an isolated W adatom on Mo(110) with 25% In in the top layer was studied in r2SCAN+rVV10 (remark: the added element's arrangement is assumed), where its nearest-neighbor Mo distance at the lowest-energy site equals 2.43 Å, its height above the topmost atom of the clean surface at the most stable adsorption site equals 1.17 Å, its Bader charge at the most stable site equals -0.18 e and its adatom local spin magnetic moment, magnitude, by Hirshfeld analysis at the energetically most favorable site equals 0.00 μ_B.